Computed values

| formula | system | functional | remark | smallest bonded Hf–O distance [angstrom] | Hf-O bond length (max) [angstrom] | smallest bonded Hf–F distance [angstrom] | Hf-F bond length (max) [angstrom] | d(Hf–H) [angstrom] |
|---|---|---|---|---|---|---|---|---|
| F-terminated m-HfO₂(1̄11) (18.3 F nm⁻²) | surface Hf atom (bonded to 3 O, 4 F and H; 2.2 Å below the adsorbate-free surface's top heavy atom) beside intact adsorbed SiH3(NiPr2), 0.76 nm⁻² coverage | r²SCAN+rVV10 | the surface is metastable, as it has a lower form; a bond of the surface opens | 1.96 | 2.25 | 2.04 | 2.38 | 2.15 |